Calculated properties

Cd3BeS4 [Pmn21], carriers: holes by HSE06 -> hole mass in HSE06, in the lightest direction 0.54 mₑ, hole mass in HSE06, in the heaviest direction 1.60 mₑ, assured density-of-states mass of the holes in HSE06 0.95 mₑ, complexity factor of the holes in HSE06 1.1, assured complexity factor of the holes in HSE06 1.1, least vertical distance from the holes' band to the next, near its edge, in HSE06 0.05 eV
orthorhombic BeSiN2 [Pna21], carriers: holes by HSE06 -> hole mass in HSE06, in the lightest direction 0.79 mₑ, hole mass in HSE06, in the heaviest direction 2.57 mₑ, density-of-states mass of the holes in HSE06 1.96 mₑ, assured density-of-states mass of the holes in HSE06 1.96 mₑ, complexity factor of the holes in HSE06 1.6, assured complexity factor of the holes in HSE06 1.6